First-principles data

crystal, symmetry, observed, method, enthalpy of formation [eV atom⁻¹]
orthorhombic La₂OsPtAl₂, "Pmc2₁, no. 26", -, r2SCAN, -0.75
orthorhombic CeThO₄, "Cmmm, no. 65", -, HSE06, -3.57
K2Pd6B3, P-3, -, r2SCAN, -0.03
tetragonal HoOI, "P4/nmm, no. 129", -, r2SCAN, -3.05
tetragonal TiSi₄O₁₀, "I4̄, no. 82", -, HSE06, -2.97
cubic Mg₄Ru₇Ge₆, "Im3̄m, no. 229", -, r2SCAN, -0.18
tetragonal IrNbMoO₆, "P4₂nm, no. 102", -, r²SCAN+rVV10, -2.01
Ca7Ag16PdTe16, C2/m, -, HSEsol, -0.73
monoclinic Mg₃Al₁₄O₂₄, "Cm, no. 8", -, r2SCAN, -3.26
monoclinic Zn₂Be₃Te₅, "P2₁, no. 4", -, r2SCAN, -0.49
Hf6Ga3Ge6SiTe2, I-4m2, -, r²SCAN+rVV10, -0.60
tetragonal Ti₂Ru₂Pt₂Al, "I4/mmm, no. 139", -, r2SCAN, -0.85
tetragonal Y₁₇Zr₂N₂₁, "P4/mmm, no. 123", -, r2SCAN, -1.83
monoclinic Ba₇Ca₈ZnO₁₆, "Pm, no. 6", -, r²SCAN0, -2.81
RbMgSb, P63/mmc, -, r2SCAN, -0.62
tetragonal NaCa₃ZnAsSe₃, "P4/nmm, no. 129", -, r²SCAN+rVV10, -1.72
hexagonal K₃MoO₅, "P6₃mc, no. 186", -, r²SCAN+U, -1.92
tetragonal DyRh₂B₂, "I4/mmm, no. 139", -, r2SCAN, -0.76
monoclinic Nb₃₅WN₁₈, "Cm, no. 8", -, r2SCAN, -1.03
hexagonal RuRhB₂, "P6̄m2, no. 187", -, r2SCAN, -0.32
monoclinic LaBiO₃, "C2/m, no. 12", -, r²SCAN+U, -2.58
Sc2Ga5Te2, I4/mmm, -, r2SCAN, -0.59
β-TeO₂, -, formation enthalpy = -323 kJ/mol (orthorhombic), r²SCAN+rVV10, -1.08
tetragonal Fe₂Ni₃Al, "P4/mmm, no. 123", -, r2SCAN, -0.25